First-principles data

When bismuth replacing silicon (Bi_Si) in AlSiCN [P3m1, No. 156] (1 in 18) is calculated with DFT-PBEsol, the energy of substitution is 6.76 eV.
We ran PET-MAD-S 1.6 (machine-learned potential) on zirconium replacing tantalum (Zr_Ta) in TaNbSi [Fmmm, No. 69] (1 in 12) and found that its energy of substitution is -0.14 eV.
We ran MACE-MPA-0 (machine-learned potential) on tungsten replacing vanadium (W_V) (site 1 of 3) in V5Mo [P-3m1, No. 164] (1 in 30) and found that its energy of substitution is -0.10 eV.
We ran SOGGA on hafnium replacing titanium (Hf_Ti) in C15 TiCr2 (1 in 8) and found that its energy of substitution is 0.10 eV.
When gallium replacing aluminum (Ga_Al) (site 4 of 4) in CaMg3Al8 [P3m1, No. 156] (1 in 24) is calculated with DFT (LDA) (remark: doubtful: it includes the strain energy of another functional's geometry), the energy of substitution is -0.19 eV.
We ran DFT-PBEsol on scandium replacing tantalum (Sc_Ta) in C14 Laves phase TaCo2 (1 in 12) and found that its energy of substitution is -0.01 eV.
We ran DFT-PBEsol on tantalum replacing vanadium (Ta_V) in NbVFe2 [P4/mmm, No. 123] (1 in 8) (remark: doubtful: it relaxed to a cell whose proportions differ from the given one's by over 8%) and found that its energy of substitution is 0.47 eV.
When vanadium replacing hafnium in HfAt4 [P-1, No. 2] (1 in 6) is calculated with r2SCAN+D3(BJ)-ATM (remark: doubtful: it includes the strain energy of another functional's geometry), the energy of substitution is 2.46 eV.